Calculated properties

non-crystalline In-Zn oxide of metal composition In:Zn = 1:3, O atom (bonded to 1 In and 3 Zn at 2.02 to 2.17 Å) (the higher in coupling of 2 such), quenched structure 4, no defects
functional: LAK on r²SCAN geometries
remark: such values missed their lab check; a learned potential made the glass
C_Q(¹⁷O): 3.20 MHz

gaseous 4-FC6H4NH2, name: 4-fluoroaniline
functional: binary-encounter-Bethe (BEB) theory on Hartree-Fock orbitals with an ωB97M-V threshold
remark: not checked against measurements
total electron impact ionisation cross-section at 50 eV: 13.7 Å²
total electron impact ionisation cross-section at 70 eV: 14.9 Å²
total electron impact ionisation cross-section at 100 eV: 14.8 Å²
total electron impact ionisation cross-section at 200 eV: 12.1 Å²
total electron impact ionisation cross-section at 500 eV: 7.27 Å²
total electron impact ionisation cross-section at 1000 eV: 4.46 Å²

the reaction SiI2* → SiI* + I* on Si-terminated NbSi2(10-12)
functional: r²SCAN+rVV10//rev-vdW-DF2
remark: not checked against measurements; the surface itself rearranges; a pose with a barely broken bond is lower
reaction energy at infinite separation of the adsorbed species: -0.89 eV

model native oxide of Cu: Cu2O(100), bridging OH coverage 5.6 per nm², reaction O-[C6H11]* + HfCl4 → O-HfCl3* + [C6H11]Cl at a full inhibitor layer of 3-hexyne (bound by hexyne + H* → C6H11*; 2.8 per nm²), less one molecule per cell,, cell footprint 1.43 nm²
functional: rev-vdW-DF2//r²SCAN+rVV10
remark: not checked against measurements; a higher saddle may lie on the way; a surface atom is drawn up, over an unknown barrier; an unconfirmed saddle; other bonds change too
TS energy relative to separated reactants: 2.28 eV
activation barrier relative to the adsorbed state: 3.23 eV

SiGe [F-43m], recoiling Ge atom, bonded to 4 Si, 144-atom cell at 0 K, kicked along [0.32 -0.48 1], 26° from pointing at a bonded neighbour, on a line that passes 1.1 Å from the Si atom 2.2 Å ahead
functional: r²SCAN molecular dynamics
highest kinetic energy reached by any atom except the primary knock-on atom after a recoil of 6.91 eV: 2.3 eV
highest kinetic energy reached by any atom except the primary knock-on atom after a recoil of 8.29 eV: 2.8 eV
highest kinetic energy reached by any atom except the primary knock-on atom after a recoil of 9.95 eV: 3.4 eV
highest kinetic energy reached by any atom except the primary knock-on atom after a recoil of 11.9 eV: 4.1 eV
highest kinetic energy reached by any atom except the primary knock-on atom after a recoil of 14.3 eV: 4.9 eV
highest kinetic energy reached by any atom except the primary knock-on atom after a recoil of 15.7 eV: 5.4 eV

α-Al2O3 [R-3c], Mo on Al's site, charge +3, no free-carrier scattering, 1e20 defects/cm³, 300 K, relaxation-time approximation
functional: r²SCAN + T-matrix and Boltzmann transport
remark: this method missed its lab check on dopants that give free carriers; the defect's scattering is probably a little low; may not be converged in the phonon mesh
50% accumulation frequency of the lattice thermal conductivity: 3.9 THz
phonon MFP Λ at κ_cum/κ_L = 50%: 46 nm

interstitial Zn atom in amorphous hydrogenated silicon carbonitride, a-SiCN:H, containing 21 at.% H, charge +2 e, most stable site in each amorphous cell, cell-averaged
functional: r2SCAN
remark: this method missed its lab check; the glass is a bond-switching model; the guest binds to a flaw of the glass in some cells
shortest Zn–X distance (X = any atom): 1.92 angstrom

gas-phase dissociative ionization e⁻ + GaMe2(hfac) → GaMe(hfac)⁺ + CH3 + 2 e⁻, hfac: hexafluoroacetylacetonato
functional: ωB97M-V//ωB97X-D3(BJ)
remark: not checked against measurements
0 K thermochemical threshold energy: 9.69 eV